Computed values

Al2NP (space group P3m1), (11-20) slab, 3.5 Å film / GGA-PBEsol / electron affinity χ 3.17 eV
Cd2HgS2Se (space group Cm), (010) slab, 4.1 Å film / HSE06@PBE / electron affinity χ 3.76 eV
t-HfO2, (100) slab, 3.6 Å film / HSE06@PBE / electron affinity χ 1.74 eV; vs expt.: HfO2 (phase not stated): electron affinity = 2.7 eV
ScGeBiTe4, nanosheet / r²SCAN (remark: doubtful) / electron affinity χ 5.00 eV